{"compound": "SrAuP", "space_group": "P-6m2", "system": "(11-20) surface, 6.4 Å film", "method": "MS1", "ionization energy [eV]": 3.54}
{"compound": "CsRb2MgBr5", "space_group": "Immm", "system": "(100) surface, 10.5 Å film", "method": "HISS", "ionization energy [eV]": 6.45}
{"compound": "matlockite-type PbFI", "system": "2D sheet, 2 layers", "method": "rev-vdW-DF2", "ionization energy [eV]": 6.56}
{"compound": "Cu2CoBr4", "space_group": "I-42m", "system": "(101) surface, 9.9 Å film", "method": "HSE06", "ionization energy [eV]": 6.61}
{"compound": "bismuth selenobromide (BiSeBr)", "system": "neutral vacancy on the bismuth sublattice in a sheet, 36-atom cell", "method": "HSE12s", "remark": "doubtful", "ionization energy [eV]": 7.20}
{"compound": "magnesium acetylide (MgC₂)", "system": "thin (110)-oriented layer, about 14 Å thick, with Ge for the outermost C", "method": "HSE06", "ionization energy [eV]": 5.86}
{"compound": "orthorhombic lanthanum yttrium oxide", "system": "(001) surface, 5.8 Å film", "method": "r2SCAN+D3(BJ)-ATM", "ionization energy [eV]": 5.42}
{"compound": "Te", "space_group": "P212121", "system": "(010) surface, 4.2 Å film", "experimental value": "Te (P3121): ionisation energy 4.9 eV (photoemission threshold)", "method": "PBEsol", "ionization energy [eV]": 4.82}
{"compound": "monoclinic dysprosium niobate (DyNbO₄)", "space_group": "C2/c, No. 15", "system": "(010) surface, 5.5 Å film", "method": "mBEEF", "ionization energy [eV]": 7.07}
{"compound": "InHBr", "space_group": "C2/m", "system": "(001) surface, 17.9 Å film", "method": "HSE03", "ionization energy [eV]": 5.38}
{"compound": "orthorhombic germanium disulfide (GeS₂)", "space_group": "Fdd2, No. 43", "system": "(010) surface, 20.7 Å film", "method": "r²SCAN", "ionization energy [eV]": 6.50}
{"compound": "Mg2C3", "space_group": "Pnnm", "system": "(100) surface, 13.2 Å film", "method": "HSE12s", "ionization energy [eV]": 5.15}